Compound, Symmetry, Theory, Formation energy [eV per atom]
orthorhombic BaNaGe, Cmcm, r²SCAN, -0.45
rhombohedral RhNiBa₂, R3m, r2SCAN+rVV10, -0.14
triclinic Co₃Fe₄P₆O₂₄, P1̄, r2SCAN+U, -2.16
rhombohedral Ti₃HfC₂, R3̄m, r²SCAN, -0.72